Computed values

According to r²SCAN+SOC + Boltzmann transport with a constant mean free path, intermetallic BaRh3Pb6 (Cmcm, orthorhombic) (r2SCAN structure, axes c < a < b) (remark: the same calculation in r2SCAN missed its lab check; the mean Hall coefficient's sign depends on the scattering that is assumed; so anisotropic that a polycrystal's value can lie far from the mean) has an ordinary weak-field Hall coefficient at 295 K (negative if electron-like) (field along a) of 2.45 ×10⁻¹⁰ m³/C, an ordinary weak-field Hall coefficient at 295 K (negative if electron-like) (field along b) of 0.809 ×10⁻¹⁰ m³/C, an ordinary weak-field Hall coefficient at 295 K (negative if electron-like) (field along c) of 12.3 ×10⁻¹⁰ m³/C and an ordinary weak-field Hall coefficient at 295 K (negative if electron-like) (averaged over directions) of 5.20 ×10⁻¹⁰ m³/C. At the PBEsol + Boltzmann transport with a constant relaxation time level, intermetallic LuPt (Pnma, orthorhombic) (r2SCAN structure, axes b < c < a) (remark: the same calculation in r2SCAN missed its lab check on Hall coefficients for a constant mean free path; a component's sign depends on the scattering that is assumed) shows an ordinary weak-field Hall coefficient at 295 K (negative if electron-like) (field along a) of 0.653 ×10⁻¹⁰ m³/C, an ordinary weak-field Hall coefficient at 295 K (negative if electron-like) (field along b) of 1.31 ×10⁻¹⁰ m³/C, an ordinary weak-field Hall coefficient at 295 K (negative if electron-like) (field along c) of 1.65 ×10⁻¹⁰ m³/C and an ordinary weak-field Hall coefficient at 295 K (negative if electron-like) (averaged over directions) of 1.20 ×10⁻¹⁰ m³/C. At the r²SCAN + Boltzmann transport with a constant mean free path level, MoBe12 (I4/mmm) (r2SCAN structure) (remark: this method missed its lab check; the mean Hall coefficient's sign depends on the scattering that is assumed; the bands' parts of the mean Hall coefficient nearly cancel, so unequal scattering could change even its sign) shows an ordinary weak-field Hall coefficient at 295 K (negative if electron-like) (field along a) of -0.993 ×10⁻¹⁰ m³/C, an ordinary weak-field Hall coefficient at 295 K (negative if electron-like) (field along c) of 0.490 ×10⁻¹⁰ m³/C and an ordinary weak-field Hall coefficient at 295 K (negative if electron-like) (averaged over directions) of -0.499 ×10⁻¹⁰ m³/C. At the r²SCAN + Boltzmann transport with a constant relaxation time level, Heusler AlHfNi2 (r2SCAN structure) (remark: this method missed its lab check on Hall coefficients for a constant mean free path; the mean Hall coefficient's sign depends on the scattering that is assumed) shows an ordinary weak-field Hall coefficient at 295 K (negative if electron-like) of 0.157 ×10⁻¹⁰ m³/C. At the LAK + Boltzmann transport with a constant mean free path level, Ni2SbTe2 (P6_3/mmc, hexagonal) (r2SCAN structure) (remark: the same calculation in r2SCAN missed its lab check; without dispersion, so weakly bound layers or chains may lie too far apart; a component's sign depends on the scattering that is assumed; so anisotropic that a polycrystal's value can lie far from the mean) shows an ordinary weak-field Hall coefficient at 295 K (negative if electron-like) (field along a) of 4.44 ×10⁻¹⁰ m³/C, an ordinary weak-field Hall coefficient at 295 K (negative if electron-like) (field along c) of 7.35 ×10⁻¹⁰ m³/C and an ordinary weak-field Hall coefficient at 295 K (negative if electron-like) (averaged over directions) of 5.41 ×10⁻¹⁰ m³/C. According to HSE06 + Boltzmann transport with a constant relaxation time, intermetallic ZrNiBi (F-43m, cubic) (r2SCAN structure) (remark: the same calculation in r2SCAN missed its lab check on Hall coefficients for a constant mean free path) has an ordinary weak-field Hall coefficient at 295 K (negative if electron-like) of -3.06 ×10⁻¹⁰ m³/C. At the PBEsol + Boltzmann transport with a constant relaxation time level, YIrSn (Pnma) (r2SCAN structure, axes b < a < c) (remark: the same calculation in r2SCAN missed its lab check on Hall coefficients for a constant mean free path; a component's sign depends on the scattering that is assumed; so anisotropic that a polycrystal's value can lie far from the mean) shows an ordinary weak-field Hall coefficient at 295 K (negative if electron-like) (field along a) of 7.22 ×10⁻¹⁰ m³/C, an ordinary weak-field Hall coefficient at 295 K (negative if electron-like) (field along b) of 2.97 ×10⁻¹⁰ m³/C, an ordinary weak-field Hall coefficient at 295 K (negative if electron-like) (field along c) of 2.61 ×10⁻¹⁰ m³/C and an ordinary weak-field Hall coefficient at 295 K (negative if electron-like) (averaged over directions) of 4.27 ×10⁻¹⁰ m³/C. At the r²SCAN + Boltzmann transport with a constant mean free path level, EuGe2-type CaSi2 (r2SCAN structure) (remark: this method missed its lab check; the mean Hall coefficient's sign depends on the scattering that is assumed) shows an ordinary weak-field Hall coefficient at 295 K (negative if electron-like) (field along a) of -4.82 ×10⁻¹⁰ m³/C, an ordinary weak-field Hall coefficient at 295 K (negative if electron-like) (field along c) of -14.1 ×10⁻¹⁰ m³/C and an ordinary weak-field Hall coefficient at 295 K (negative if electron-like) (averaged over directions) of -7.91 ×10⁻¹⁰ m³/C. At the r²SCAN + Boltzmann transport with a constant relaxation time level, intermetallic Ba3Al5 (P6_3/mmc, hexagonal) (r2SCAN structure) (remark: this method missed its lab check on Hall coefficients for a constant mean free path; the mean Hall coefficient's sign depends on the scattering that is assumed) shows an ordinary weak-field Hall coefficient at 295 K (negative if electron-like) (field along a) of 1.61 ×10⁻¹⁰ m³/C, an ordinary weak-field Hall coefficient at 295 K (negative if electron-like) (field along c) of -12.2 ×10⁻¹⁰ m³/C and an ordinary weak-field Hall coefficient at 295 K (negative if electron-like) (averaged over directions) of -2.99 ×10⁻¹⁰ m³/C. According to r²SCAN + Boltzmann transport with a constant mean free path, intermetallic LaRh3 (P6_3/mmc, hexagonal) (r2SCAN structure) (remark: this method missed its lab check; the bands' parts of the mean Hall coefficient nearly cancel, so unequal scattering could change even its sign) has an ordinary weak-field Hall coefficient at 295 K (negative if electron-like) (field along a) of -2.42 ×10⁻¹⁰ m³/C, an ordinary weak-field Hall coefficient at 295 K (negative if electron-like) (field along c) of 2.73 ×10⁻¹⁰ m³/C and an ordinary weak-field Hall coefficient at 295 K (negative if electron-like) (averaged over directions) of -0.705 ×10⁻¹⁰ m³/C. According to r²SCAN + Boltzmann transport with electron-phonon scattering, intermetallic ZrCu4Ag (F-43m, cubic) (remark: this method missed its lab check on Hall coefficients for a constant mean free path) has an ordinary weak-field Hall coefficient at 295 K (negative if electron-like) of -0.499 ×10⁻¹⁰ m³/C and a phonon-limited Hall mobility at 295 K of 1.6 cm²/(V s). According to HSE06 + Boltzmann transport with a constant mean free path, AuBe5 (F-43m) (r2SCAN structure) (remark: the same calculation in r2SCAN missed its lab check) has an ordinary weak-field Hall coefficient at 295 K (negative if electron-like) of -1.43 ×10⁻¹⁰ m³/C. According to PBEsol + Boltzmann transport with a constant relaxation time, beta-NiZrH (Cmcm, orthorhombic) (r2SCAN structure, axes a < c < b) (remark: the same calculation in r2SCAN missed its lab check on Hall coefficients for a constant mean free path; so anisotropic that a polycrystal's value can lie far from the mean) has an ordinary weak-field Hall coefficient at 295 K (negative if electron-like) (field along a) of -0.293 ×10⁻¹⁰ m³/C, an ordinary weak-field Hall coefficient at 295 K (negative if electron-like) (field along b) of 0.293 ×10⁻¹⁰ m³/C, an ordinary weak-field Hall coefficient at 295 K (negative if electron-like) (field along c) of 2.79 ×10⁻¹⁰ m³/C and an ordinary weak-field Hall coefficient at 295 K (negative if electron-like) (averaged over directions) of 0.930 ×10⁻¹⁰ m³/C. At the r²SCAN+SOC + Boltzmann transport with a constant relaxation time level, NaCl-type YP (r2SCAN structure) (remark: the same calculation in r2SCAN missed its lab check on Hall coefficients for a constant mean free path) shows an ordinary weak-field Hall coefficient at 295 K (negative if electron-like) of -33.3 ×10⁻¹⁰ m³/C. At the r²SCAN + Boltzmann transport with electron-phonon scattering level, Ti3Rh2In3 (P-62m) (remark: this method missed its lab check on Hall coefficients for a constant mean free path; so anisotropic that a polycrystal's value can lie far from the mean; may not be converged) shows an ordinary weak-field Hall coefficient at 295 K (negative if electron-like) (field along a) of 2.53 ×10⁻¹⁰ m³/C, an ordinary weak-field Hall coefficient at 295 K (negative if electron-like) (field along c) of -5.95 ×10⁻¹⁰ m³/C and an ordinary weak-field Hall coefficient at 295 K (negative if electron-like) (averaged over directions) of -0.295 ×10⁻¹⁰ m³/C. At the r²SCAN + Boltzmann transport with a constant mean free path level, intermetallic Y4PtGa12 (Im-3m, cubic) (r2SCAN structure) (remark: this method missed its lab check; the bands' parts of the mean Hall coefficient nearly cancel, so unequal scattering could change even its sign) shows an ordinary weak-field Hall coefficient at 295 K (negative if electron-like) of 4.38 ×10⁻¹⁰ m³/C. At the PBEsol + Boltzmann transport with a constant mean free path level, intermetallic CaAuIn (Pnma, orthorhombic) (r2SCAN structure, axes b < a < c) (remark: the same calculation in r2SCAN missed its lab check) shows an ordinary weak-field Hall coefficient at 295 K (negative if electron-like) (field along a) of 1.08 ×10⁻¹⁰ m³/C, an ordinary weak-field Hall coefficient at 295 K (negative if electron-like) (field along b) of -4.36 ×10⁻¹⁰ m³/C, an ordinary weak-field Hall coefficient at 295 K (negative if electron-like) (field along c) of -2.57 ×10⁻¹⁰ m³/C and an ordinary weak-field Hall coefficient at 295 K (negative if electron-like) (averaged over directions) of -1.95 ×10⁻¹⁰ m³/C. At the LAK + Boltzmann transport with a constant relaxation time level, intermetallic YPdGa (Pnma, orthorhombic) (r2SCAN structure, axes b < a < c) (remark: the same calculation in r2SCAN missed its lab check on Hall coefficients for a constant mean free path) shows an ordinary weak-field Hall coefficient at 295 K (negative if electron-like) (field along a) of -1.10 ×10⁻¹⁰ m³/C, an ordinary weak-field Hall coefficient at 295 K (negative if electron-like) (field along b) of -4.37 ×10⁻¹⁰ m³/C, an ordinary weak-field Hall coefficient at 295 K (negative if electron-like) (field along c) of -0.563 ×10⁻¹⁰ m³/C and an ordinary weak-field Hall coefficient at 295 K (negative if electron-like) (averaged over directions) of -2.01 ×10⁻¹⁰ m³/C. At the r²SCAN + Boltzmann transport with a constant mean free path level, intermetallic CaIn (Pm-3m, cubic) (r2SCAN structure) (remark: this method missed its lab check; the lattice has imaginary phonons at 295 K in one or more functionals; the mean Hall coefficient's sign depends on the scattering that is assumed) shows an ordinary weak-field Hall coefficient at 295 K (negative if electron-like) of 0.798 ×10⁻¹⁰ m³/C. At the r²SCAN+SOC + Boltzmann transport with a constant relaxation time level, Ba2Mg3Si4 (barium magnesium silicide) (C2/m, monoclinic) (r2SCAN structure, axes b < a < c) (remark: the same calculation in r2SCAN missed its lab check on Hall coefficients for a constant mean free path; a component's sign depends on the scattering that is assumed) shows an ordinary weak-field Hall coefficient at 295 K (negative if electron-like) (averaged over directions) of 38.0 ×10⁻¹⁰ m³/C. At the RPBE + Boltzmann transport with electron-phonon scattering level, B33 NiHf (Cmcm, orthorhombic) (axes a < c < b) (remark: the same calculation in r2SCAN missed its lab check on Hall coefficients for a constant mean free path; the phonons aren't converged) shows an ordinary weak-field Hall coefficient at 295 K (negative if electron-like) (field along a) of -4.96 ×10⁻¹⁰ m³/C, an ordinary weak-field Hall coefficient at 295 K (negative if electron-like) (field along b) of -2.60 ×10⁻¹⁰ m³/C, an ordinary weak-field Hall coefficient at 295 K (negative if electron-like) (field along c) of -2.55 ×10⁻¹⁰ m³/C, an ordinary weak-field Hall coefficient at 295 K (negative if electron-like) (averaged over directions) of -3.37 ×10⁻¹⁰ m³/C and a phonon-limited Hall mobility at 295 K (from the means over directions) of 11 cm²/(V s). At the r²SCAN + Boltzmann transport with a constant relaxation time level, HfNi4P2 (P42/mnm) (r2SCAN structure) (remark: this method missed its lab check on Hall coefficients for a constant mean free path) shows an ordinary weak-field Hall coefficient at 295 K (negative if electron-like) (field along a) of 1.19 ×10⁻¹⁰ m³/C, an ordinary weak-field Hall coefficient at 295 K (negative if electron-like) (field along c) of 2.75 ×10⁻¹⁰ m³/C and an ordinary weak-field Hall coefficient at 295 K (negative if electron-like) (averaged over directions) of 1.71 ×10⁻¹⁰ m³/C. According to r²SCAN+SOC + Boltzmann transport with a constant mean free path, intermetallic BaZn2 (C2/c, monoclinic) (r2SCAN structure, axes c < b < a) (remark: the same calculation in r2SCAN missed its lab check; in the main functional it relaxed into a higher symmetry; the mean Hall coefficient's sign depends on the scattering that is assumed) has an ordinary weak-field Hall coefficient at 295 K (negative if electron-like) (averaged over directions) of -3.94 ×10⁻¹⁰ m³/C. At the r²SCAN+SOC + Boltzmann transport with a constant relaxation time level, intermetallic BaAuSn3 (I4mm, tetragonal) (r2SCAN structure) (remark: the same calculation in r2SCAN missed its lab check on Hall coefficients for a constant mean free path; so anisotropic that a polycrystal's value can lie far from the mean) shows an ordinary weak-field Hall coefficient at 295 K (negative if electron-like) (field along a) of 9.32 ×10⁻¹⁰ m³/C, an ordinary weak-field Hall coefficient at 295 K (negative if electron-like) (field along c) of 8.20 ×10⁻¹⁰ m³/C and an ordinary weak-field Hall coefficient at 295 K (negative if electron-like) (averaged over directions) of 8.95 ×10⁻¹⁰ m³/C.